Simulation summary

ordered In0.25Al0.75P (P-43m), Ir(In), chemically ordered alloy, growth conditions giving the lowest formation energy, Δμ(Ir) = -1.21 eV, Δμ(In) = -0.12 eV with respect to elemental Ir and In by r2SCAN with HSE06 band edges (remark: not checked against measurements) → defect formation energy of the +2 charge state for EF at the valence band edge 1.63 eV, defect formation energy of the +1 charge state for EF at the valence band edge 2.07 eV, defect formation energy of the 0 charge state for EF at the valence band edge 3.13 eV, defect formation energy of the -1 charge state for EF at the valence band edge 4.61 eV, defect formation energy of the -2 charge state for EF at the valence band edge 7.04 eV, midgap formation energy 3.13 eV